compound	symmetry	system	theory	remark	result
amorphous Ta2O5 with 4.7 OH per nm²	-	reaction Ru(tmm)(CO)3 → Ru(tmm)(CO)2* + CO (Ru(tmm)(CO)3 = tricarbonyl(trimethylenemethane)ruthenium) at a full inhibitor layer of bis(dimethylamino)dimethylsilane (bound by SiMe2(NMe2)2 + H* → SiC4H12N* + C2H7N; 3.1 per nm²), 1.27 nm² cell, gas at 10 Pa	transition-state theory on HSE06-D3(BJ)//r²SCAN+rVV10	not checked against measurements; from a constrained structure, not a true saddle; one patch of a glass that a learned potential made; the final products' energy is unknown; the slab has a lower form; with estimated vibrations	log10 of the net rate per site in s⁻¹, ignoring competing reactions (150 °C) -50.3; log10 of the net rate per site in s⁻¹, ignoring competing reactions (250 °C) -40.9; log10 of the net rate per site in s⁻¹, ignoring competing reactions (350 °C) -34.4
gaseous Ni(C2H4)(CO)	-	name: carbonyl(ethylene)nickel	ωB97M-V//ωB97X-D3(BJ)	-	change in the cation's energy on relaxing from the neutral's geometry -0.49 eV; change in the anion's energy on relaxing from the neutral's geometry -0.12 eV
an extra Cu atom in amorphous MgAl2O4	-	charge -1, Fermi level at mid-gap, mean over cells' lowest sites	r²SCAN+rVV10 on r²SCAN geometries	not checked against measurements; a learned potential made the glass	solution energy (against bulk Cu) 3.98 eV; solution energy (against a free Cu atom) -0.16 eV
AlH adsorbed on Ni(111)	-	-	optB88-vdW//rev-vdW-DF2	the same calculation in rev-vdW-DF2 missed its lab check	formation energy (against Al(s) and H2(g)) -1.15 eV
amorphous oxide with a metal composition of In:Ga:Zn = 1:3:6	-	Ga atom (bonded to 4 O; 2.87 Å from the defect) at an O vacancy holding two H (charge 0; as two H on metals; the missing O was bonded to 1 Ga and 3 Zn; nearest metals Ga at 1.9 Å, Zn at 2.0 Å, Zn at 2.0 Å, Zn at 2.3 Å and Ga at 3.4 Å)	r²SCAN	such values missed their lab check; a learned potential made the glass	quadrupole coupling C_Q of ⁷¹Ga -10.4 MHz; field-gradient asymmetry η 0.80
the gas-phase dissociative electron attachment e⁻ + GaMe2(NEtMe) → GaMe2⁻ + NEtMe	-	-	PBE0-D3(BJ)//ωB97X-D3(BJ)	not checked against measurements	thermochemical threshold energy at 0 K 2.35 eV
InGaZnO$_4$ in the amorphous state	-	O atom (neighbours Ga at 1.86 Å (which has 4 O), Zn at 1.98 Å (4 O), Zn at 2.24 Å (4 O), In at 2.25 Å (5 O); 2.43 Å from the defect) at an O vacancy (charge +2; the missing O was bonded to 2 In, 1 Ga and 1 Zn; nearest metals Ga at 2.1 Å, In at 2.4 Å, Zn at 2.6 Å, In at 2.8 Å and Zn at 3.2 Å)	HSE06 ΔSCF on r²SCAN geometries	not checked against measurements; a learned potential made the glass; includes a lasting rearrangement of the glass; without the cell's charged background, about 0.2 eV higher per unit of positive charge	core-level O 1s binding-energy shift (relative to its element's mean in the defect-free film) 0.67 eV
w-AlN	-	C replacing N (CN), charge +1, spin 1, about C1 symmetry, nucleus: N with 4 Al at 1.85 to 1.92 Å, 3.14 Å from the atom with the most spin, mean of 2 alike	HSE06	-	isotropic ¹⁴N hyperfine coupling a 1.87 MHz; axial ¹⁴N hyperfine coupling b (A∥ = a + 2b) 1.54 MHz; quadrupole coupling eQVzz/h of ¹⁴N 0.38 MHz; field-gradient asymmetry η 0.55; net spin on the atom (in its Voronoi cell) 0.052 electrons; net s spin on the atom (in its PAW sphere) 0.002 electrons
bare Ru(0001)	-	reaction Hhfac → C5HF6O2* + H* (by C-H scission; Hhfac = hexafluoroacetylacetone (enol)), 1.01 nm² cell	r²SCAN+rVV10	-	C-H distance at the transition state (a bond that the reaction breaks) 1.63 Å; lower bound on the transition state's imaginary frequency 902 cm-1; zero-point correction to the transition-state energy (relative to the separated reactants) -0.21 eV
near-interface Ge dangling bond backed by three Ge, GeO$_2$ on Ge(001)	-	0.9 Å into the Ge from interface 1, total charge 0, reaction: Ge• + H2 → Ge-H + H	r²SCAN+rVV10	one path at one site in one model; not checked against measurements	energy of the initial state relative to the neutral dangling bond alone and H2 in the gas -0.01 eV; energy of the transition state relative to the neutral dangling bond alone and H2 in the gas 1.45 eV; reaction energy from separated reactants to separated products 1.59 eV
Cu_4 cluster on the clean Ti-terminated TiN(111) surface	-	most favorable lying-down configuration	PBEsol	the slab's magnetism may be an artefact	shortest Cu-Cu distance within the cluster 2.52 Å; shortest distance to a surface Ti atom 2.41 Å; net Bader charge on the cluster -2.23 e; net Hirshfeld spin moment on the cluster 0.0 μB; adhesion energy against the free cluster frozen in this shape (positive if bound) 9.98 eV
defect complex of an oxygen vacancy and an added hydrogen atom near the a-HfO$_2$/a-In$_3$GaZn$_2$O$_8$ heterointerface	-	0.5 Å into the a-In$_3$GaZn$_2$O$_8$ from interface 1	r²SCAN	one site in one model; the passivant doesn't stay bonded at the defect; not checked against measurements	binding energy (positive if bound) relative to interstitial H 6.3 Å into the amorphous In3GaZn2O8 (Fermi level at the CBM of amorphous In3GaZn2O8) -0.05 eV
5-layer stack of WS2 in AbA BcB CaC BcB CbC stacking	-	bottom-up stacking notation, uppercase anions	r²SCAN+rVV10	not checked against measurements	mean electrostatic potential at layer 2's atoms minus layer 1's (from the bottom) -46.5 mV; electron transfer upward from layer 1 to layer 2 1.64 ×10¹² cm⁻²; mean electrostatic potential at layer 3's atoms minus layer 2's (from the bottom) -54.3 mV; electron transfer upward from layer 2 to layer 3 1.71 ×10¹² cm⁻²; mean electrostatic potential at layer 4's atoms minus layer 3's (from the bottom) 53.8 mV; electron transfer upward from layer 3 to layer 4 -1.69 ×10¹² cm⁻²
Ge_In-H complex near the a-HfO$_2$/a-In$_2$O$_3$ interface	-	3.1 Å into the a-In$_2$O$_3$ from interface 1	r²SCAN	one site in one model; includes a wider rearrangement of the stack; not checked against measurements	binding energy (positive if bound) relative to interstitial H 4.9 Å into the amorphous In2O3 (Fermi level at the VBM of amorphous In2O3) -0.29 eV; binding energy (positive if bound) relative to interstitial H 4.9 Å into the amorphous In2O3 (Fermi level at mid-gap of amorphous In2O3) -0.29 eV; binding energy (positive if bound) relative to interstitial H 4.9 Å into the amorphous In2O3 (Fermi level at the CBM of amorphous In2O3) -0.18 eV
amorphous SiO2 with 4.1 OH per nm²	-	SiH3(NSi2H6) adsorbed, 1.45 nm² cell, gas at 10 Pa	transition-state theory on rev-vdW-DF2//r²SCAN+rVV10	not checked against measurements; one patch of a glass that a learned potential made; the slab has a lower form	log10 of the equilibrium fractional coverage by the intact molecule, ignoring reactions (250 °C) -7.8
clean Cu(111) surface	-	C atom (bonded to 2 O and C) of intact adsorbed tBuCOOH, 1.14 nm⁻² coverage	RPBE ΔSCF on r²SCAN+rVV10 geometries	not checked against measurements	core-level C 1s binding-energy shift (relative to C bonded to 2 O and C in gaseous tBuCOOH, after adding the adsorbate-free surface's work function) -2.34 eV
Pt	Fm-3m, #225	foreign Cu atom on the (111) crystal face, Cu adatom in a terrace hcp hollow of the unreconstructed stepped (332) surface, 12.8 Å terraces separated by close-packed B steps with triangular microfacets, one adatom per 8.3 Å of step	PBEsol	-	height above the unrelaxed terrace 1.88 Å; shortest Cu-Pt distance 2.47 Å
gas-phase dissociative electron attachment e⁻ + SnEt3 → SnEt2 + C2H5⁻	-	-	PBE0-D3(BJ)//ωB97X-D3(BJ)	not checked against measurements	thermochemical threshold energy at 0 K 1.91 eV
CaF2	Fm-3m	Hf on Ca's site	HSE06	-	zero phonon line (hole capture at charge +1) 6.99 eV; relaxation energy (hole capture at charge +1) 1.65 eV; mean phonon energy (hole capture at charge +1) 56 meV; lower bound on the Huang Rhys factor (hole capture at charge +1) 29.7; classical barrier to nonradiative capture (hole capture at charge +1) 4.32 eV; emission peak if radiative (hole capture at charge +1) 5.34 eV
coherent rutile TiO$_2$/HfO$_2$ multilayer with periodic (100) stacking	-	2 and 2 cation planes in turn, stress-free, space group Pc, the ideal rutile cell's axes, single domain at 0 K and fixed strain	PBEsol	the same calculation in r2SCAN+rVV10 missed its lab check; the cell is polar, so this may be a frozen ferroelectric's response; undoped rutile TiO2 comes out much too soft	mean static permittivity 37.9; static permittivity normal to the layers 37.9; static permittivity along a 37.9; static permittivity along b 42.3; static permittivity along c 33.4
bare W(110)	-	reaction [C2H3O2]* + MoCp2H2 → H* + [C2H3O2]MoH(C5H5)2* (MoCp2H2 = bis(cyclopentadienyl)dihydridomolybdenum) at a full inhibitor layer of acetic acid (bound by AcOH → C2H3O2* + ½ H2; 7.4 per nm²), 1.48 nm² cell	rev-vdW-DF2//r²SCAN+rVV10	not checked against measurements; from a constrained structure, not a true saddle	transition-state energy (relative to the separated reactants) 8.86 eV; activation barrier (from the adsorbed state) 9.30 eV
reaction Al(dmap)I* → Al(dmap)* + I* on Al/Ni-terminated NiAl(110)	-	dmap: 1-dimethylamino-2-propoxide	rev-vdW-DF2	this method missed its lab check	activation barrier from the adsorbed reactant 0.36 eV
conversion of [Cu(C$_2$H$_3$N$_3$)(OH)] to [Cu(C$_2$H$_2$N$_3$)$_2$]⁻ in water by uptake of one C$_2$H$_2$N$_3$⁻ anion and loss of H$_2$O	-	ligand, in any protonation state: 1,2,4-triazole	r²SCAN-D4/SMD//B3LYP-D4 with no outer waters	the same calculation in ωB97M-V/SMD missed its lab check; the method's mean absolute error on like measurements is 8.8 log units	log10 of the binding constant at 25 °C 11.0
gas-phase ion-pair formation e⁻ + InF3(py) → InF3⁻ + pyridine⁺ + e⁻	-	py: pyridine	r²SCAN-D4//ωB97X-D3(BJ)	not checked against measurements	thermochemical threshold energy at 0 K 7.86 eV
clean Mo(110) surface	-	Ta atom (in Cl3Ta; bonded to 3 Cl, and to 4 Mo of the surface) of reacted TaCl5 (split into Cl3Ta (on Mo) and 2 × Cl (on Mo)), 0.89 nm⁻² coverage	RPBE ΔSCF on r²SCAN+rVV10 geometries	not checked against measurements; other products may be lower; less sure for a transition metal in a compound	core-level Ta 4f7/2 binding-energy shift (relative to Ta bonded to 5 Cl in gaseous TaCl5, after adding the adsorbate-free surface's work function) -5.41 eV
gas-phase dissociative ionization e⁻ + SiMe3(OH) → SiMe2(OH)⁺ + CH3 + 2 e⁻	-	-	CCSD(T)//ωB97X-D3(BJ)	not checked against measurements	thermochemical threshold energy at 0 K 10.17 eV
gas-phase dissociative ionization e⁻ + Mg(allyl)2 → Mg(allyl)⁺ + allyl + 2 e⁻	-	-	CCSD(T)//ωB97X-D3(BJ)	not checked against measurements	thermochemical threshold energy at 0 K 8.87 eV
N dangling bond bonded to three Ga, close to the interface of Si$_3$N$_4$ on polar GaN faces	-	0.9 Å into the GaN from interface 2, the N face, (000-1), of GaN against Si3N4, total charge 0, reaction: N• + H2 → N-H + H	HISS	one path at one site in one model; the released atom ends up bonded, not free; the start is hardly a minimum; not checked against measurements	energy of the initial state relative to the neutral dangling bond alone and H2 in the gas 0.74 eV
beta-Si3N4	P63/m	P on Si's site next to interstitial H, charge -2, C1 symmetry, atom: the defect's H, with 1 N as neighbours	r²SCAN	-	distance H···N (to the nearest acceptor that the N-H faces) 2.05 Å; distance N···N (to the nearest acceptor that the N-H faces) 2.96 Å; angle N-H···N (to the nearest acceptor that the N-H faces) 147 degrees
clean germanium (100) surface with p(2×2) ordering of buckled dimers	-	reaction SiH4 → SiH3* + H*, lateral cell area: 1.28 nm²	rev-vdW-DF2//r²SCAN+rVV10	r2SCAN+rVV10 missed its lab check on barriers; a lower path may exist	activation barrier (from the adsorbed state) 0.67 eV; transition-state energy (relative to the separated reactants) 0.38 eV
wurtzite GaN	P6$_3$mc, #186	Fe replacing Ga (FeGa), charge -1, spin 2, about Cs symmetry, nucleus: N with 3 Ga at 1.90 to 1.91 Å and 1 Fe at 2.06 Å, 2.06 Å from the atom with the most spin	r²SCAN on HSE06 geometries	-	quadrupole coupling eQVzz/h of ¹⁴N -1.25 MHz; net spin on the atom (in its Voronoi cell) 0.070 electrons
Cu$_2$O(100) surface bearing 5.6 bridging OH groups per nm², representing the native oxide of copper	-	reaction [C6H6N]* + MoCl5 → Cl* + [C6H6N]MoCl4 at a full inhibitor layer of aniline (bound by aniline + OH* → C6H6N* + H2O; 4.2 per nm²), A = 1.43 nm², P = 10 Pa	transition-state theory on r²SCAN+rVV10	not checked against measurements; a surface atom is drawn up, over an unknown barrier; from a constrained structure, not a true saddle; in the adsorbed product the ligand only bridges to the surface; its electronic state is in doubt; other bonds change too; with estimated vibrations	log10 of the reverse rate constant in s⁻¹ (400 °C) 6.1